DFT (r2SCAN) run on Cu6 In1 Sn1(11-20) slab (space group P-6m2, No. 187), 5.4-Å-thick slab finished: DOS within ~0.2 eV of EF = 0.331 states/eV per atom
PBEsol+DMFT run on Fe4 Ni1 (space group R-3m, No. 166) finished: largest persistent d-electron local moment in the paramagnet = 1.850 μ_B, highest instantaneous on-site magnetic moment of the d electrons = 2.420 μ_B, quasiparticle mass enhancement = 3.893